the aqueous cleavage of the Si-Si bond of SiH2F-SiH3 (a cluster model of silicon) by water (helped by NH3) (3 further explicit waters, etchant at 1 mol/L, associative path) was studied in r2SCAN-D4/SMD//B3LYP-D4 (remark: this method missed its lab check; in ωB97M-V/SMD it lies below a neighboring minimum, so is no barrier from that side), where its ΔG(TS3, H transfer) vs. separated reactants at 25 °C equals 14.8 kJ/mol. the reaction of H2O2 with Zr(OH)2F–OZr(OH)3 (model compound for ZrO2) in water that cleaves the Zr–O linkage but not the reagent's O–O bond (3 further explicit waters, etchant at 1 mol/L, a path on which the metal first binds the new group) was studied in LC-ωPBE-D3(BJ)/SMD//B3LYP-D4 (remark: this method missed its lab check; in ωB97M-V/SMD it lies below a neighboring minimum, so is no barrier from that side; includes the metal's uptake of water; the metal may hold too few waters; forms with a further bridge, which can be much lower, were left out), where its ΔG(TS3, H transfer) vs. separated reactants at 25 °C equals -90.1 kJ/mol. Within LC-ωPBE-D3(BJ)/SMD//B3LYP-D4, the aqueous cleavage of the Al-P bond of Al(OH)2(H2O)-PH2 (a cluster model of AlP) by HCl (3 further explicit waters, etchant at 1 mol/L, its parts already together, a path on which the metal first binds the new group) (remark: this method missed its lab check; in ωB97M-V/SMD it lies below a neighboring minimum, so is no barrier from that side; includes the metal's uptake of water; the metal may hold too few waters) is found to have a relative Gibbs energy of TS3 (Al-P scission, 25 °C, separated reactants = 0) of -75.6 kJ/mol. Within r2SCAN-D4/SMD//B3LYP-D4, hydrolysis of the Si–O bond in the SiO2 cluster model Si(OH)2F-OSiH3 by H2O in aqueous solution (1 further explicit water, in pure water, associative path) (remark: this method missed its lab check; in ωB97M-V/SMD it lies below a neighboring minimum, so is no barrier from that side) is found to have a relative Gibbs energy of TS3 (Si-O scission, 25 °C, separated reactants = 0) of 47.8 kJ/mol. the aqueous cleavage of the Si-C bond of SiH-CH2 at a corner of the cage Si4(CH2)6, whose other corners bear H (a cluster model of SiC) by acid hydrolysis with H3O⁺ (3 further explicit waters, etchant at 1 mol/L, dissociative path) was studied in ωB97M-V/C-PCM//B3LYP-D4 (remark: this method missed its lab check; no saddle was found, so a constrained structure stands in for it; in ωB97M-V/SMD it lies below a neighboring minimum, so is no barrier from that side; probably too high, as the hydronium must stay beside the bond), where its Gibbs free energy of TS3 (Si–O bond formation with H transfer) relative to the separated reactants at 25 °C equals 174.7 kJ/mol. Within r2SCAN-D4/SMD//B3LYP-D4, aqueous Ge–Ge hydrolysis of the germanium model cluster Ge(OH)2F–GeH3 (3 further explicit waters, in pure water, associative path) (remark: this method missed its lab check; in ωB97M-V/SMD it lies below a neighboring minimum, so is no barrier from that side) is found to have a ΔG(TS3, H transfer) vs. separated reactants at 25 °C of 138.9 kJ/mol. Within ωB97M-V/C-PCM//B3LYP-D4, the aqueous cleavage of the V-O bond of VO(OH)2-OVO(OH)2 (a cluster model of V2O5) by HF2⁻ (3 further explicit waters, etchant at 1 mol/L, a path on which the metal first binds the new group) (remark: this method missed its lab check; in ωB97M-V/SMD it lies below a neighboring minimum, so is no barrier from that side; includes the metal's uptake of water; the metal may hold too few waters; forms with a further bridge, which can be much lower, were left out) is found to have a ΔG(TS3, H transfer) vs. separated reactants at 25 °C of -0.5 kJ/mol. Within PBE0-D3(BJ)/SMD//B3LYP-D4, breaking of the Ta–O bond in the Ta2O5 model compound TaO(OH)2-OTaO(OH)2 by the HO2⁻ ion (its O–O bond remaining unbroken) under aqueous conditions (3 further explicit waters, etchant at 1 mol/L, a path on which the metal first binds the new group) (remark: this method missed its lab check; in ωB97M-V/SMD it lies below a neighboring minimum, so is no barrier from that side; includes the metal's uptake of water; the metal may hold too few waters; forms with a further bridge, which can be much lower, were left out) is found to have a ΔG(TS3, H transfer) vs. separated reactants at 25 °C of -131.4 kJ/mol. H2F3⁻-mediated Si–N bond breaking in the Si(NHSiH3)2(NH2)-NHSiH3 cluster model of silicon nitride in water (3 further explicit waters, etchant at 1 mol/L, associative path) was studied in LC-ωPBE-D3(BJ)/SMD//B3LYP-D4 (remark: this method missed its lab check), where its relative Gibbs energy of TS3 (Si-N scission, 25 °C, separated reactants = 0) equals 3.7 kJ/mol and its product-complex free energy at 25 °C, referenced to the free reactants equals -69.2 kJ/mol.